## Rh7Al [Fm-3m], neutral Al vacancy, 32-atom cell, Al-rich
HSE results
remark: doubtful: it includes the strain energy of another functional's geometry
defect formation energy: 4.5 eV

## BaAgAl3 [I4mm]
v2-sregTM results
average DOS within approximately ±0.4 eV of the Fermi level: 0.455 states/eV per atom

## orthorhombic ordered Ba0.5Ca0.5SnO3 [Pmn21, orthorhombic], neutral vacant O site (Va_O) (site 1 of 4), 40-site supercell, all Δμ = 0 relative to the elemental phases
r²SCAN results
defect formation energy: 4.5 eV

## orthorhombic HLiNd2O3(010) surface [Immm, orthorhombic], slab thickness = 3.6 Å
PBEsol+SOC results
vacuum work function: 2.8 eV

## orthorhombic Mo3S6Se2V [Imm2, orthorhombic], substitutional Te impurity at the Se site (Te_Se), 1/4 substitution
HSE06+D3(BJ) results
ΔE_sub: 0.7 eV

## monoclinic S3Sc5SeSi [Cm, monoclinic]
AM05 results
remark: doubtful: it includes the strain energy of another functional's geometry
formation enthalpy: -1.6 eV per atom

## hexagonal Ga3RhSc2(10-10) surface [P63/mmc, hexagonal], slab thickness = 9.1 Å
optB88-vdW results
vacuum work function: 3.7 eV

## rhombohedral Au3InSc4 [R-3m, rhombohedral], neutral Sc-on-Au antisite defect (Sc_Au) (8-fold site), 32-site supercell, all Δμ = 0 relative to the elemental phases
GGA-PBEsol results
defect formation energy: 2.4 eV

## thortveitite-type scandium disilicate, substitutional Nb impurity at the Sc site (Nb_Sc), 1/6 substitution
GGA-PBEsol results
total spin moment per cell: 2 μ_B
largest local magnetic moment (spin contribution): 1.084 μ_B

## cubic barium fluoride(110) surface, slab thickness = 6.5 Å
HSE results
electron affinity: 0.6 eV

## trigonal HfS6SnTa [P3m1, trigonal]
rMS-RPBEl results
average DOS within approximately ±0.4 eV of the Fermi level: 0.228 states/eV per atom

## orthorhombic CuGeNO(110) surface [Pmc21, orthorhombic], slab thickness = 8.4 Å
r²SCAN results
average nearest-neighbor distance: 1.799 Å
distance between the top and bottom atomic planes of the slab: 6.593 Å
minimum nearest-neighbour distance: 1.757 Å